Cs2GaH5 (I4mm) / r²SCAN / hole eff. mass (ab plane) 1.8 m_0 / hole effective mass along [001] 1.5 m_0
trigonal SrCaCdBr6 (P-31c, #163) / r²SCAN+rVV10 / hole eff. mass (ab plane) 16 m_0 / hole effective mass along [001] 1.4 m_0
triclinic C20H12Cd3N14S6 (P-1, #2) / r²SCAN+rVV10 / effective mass of holes at 16° to the ac-plane normal 6.9 m_0 / m_h* (16° from a) 31 m_0
monoclinic HgCrNpO6 (C2/c, #15) / r²SCAN / hole effective mass along a direction 21° from [101] 1.1 m_0 / m*_h,b 3.2 m_0 / hole effective mass along a direction 11° from [10−1] 5.0 m_0
LaCuTeSe (P21/c) / r²SCAN+rVV10 / hole effective mass along a direction 10° from [101] 0.28 m_0 / m*_h,b 0.68 m_0 / hole effective mass along a direction 18° from [10−1] 0.74 m_0
tetragonal SrBe(OH)4 (I4_1/acd, #142) / r²SCAN / hole eff. mass (ab plane) 9.1 m_0 / hole effective mass along [001] 1.4 m_0
NaTlFeCl5 (C2/c) / r²SCAN+U+rVV10 / m*_h,b 9.7 m_0 / m_h* (5° from c*) 17 m_0 / m_h* (5° from a) 30 m_0
monoclinic Ba2PdPH (P2_1/m, #11) / r²SCAN+rVV10 / m*_h,b 0.16 m_0 / hole effective mass along [001] 1.0 m_0 / effective mass of holes normal to the (100) plane 3.6 m_0
orthorhombic Na2Ba4W2O11 (Amm2, #38) / r²SCAN / hole effective mass along [001] 4.6 m_0 / m*_h,b 5.7 m_0 / hole effective mass along [100] 13 m_0
AgPbFeF6 (P42nm) / r²SCAN+U / hole eff. mass (ab plane) 5.7 m_0
tetragonal Cs4CrS4 (P4_2/nmc, #137) / r²SCAN+rVV10 / hole eff. mass (ab plane) 6.0 m_0 / hole effective mass along [001] 8.4 m_0
Na4MgU3N8 (R-3m) / r²SCAN / hole eff. mass (ab plane) 4.1 m_0 / hole effective mass along [001] 33 m_0